formula & case & method & remark & projectile dNN (t = 1.2 fs) [Å] & projectile dNN (t = 7.1 fs) [Å] & projectile dNN (t = 13 fs) [Å] & projectile dNN (t = 19 fs) [Å] & projectile dNN (t = 25.1 fs) [Å] & projectile dNN (t = 31.4 fs) [Å] \\
\hline
α-quartz SiO2(0001) with 9.7 geminal silanols per nm², after 9.7 exchanges per nm² of OH for Cl & one impact of a neutral 25 eV Ar atom, incident along the normal, on a line that passes 1.93 Å from Cl 0.7 Å above the top and 0.54 Å from O 1.4 Å below the top, slab at 0 K, depths below the host's highest atom, negative above it & r2SCAN molecular dynamics & one trajectory, not a mean & 3.67 & 3.14 & 2.67 & 2.31 & 2.16 & 2.13 \\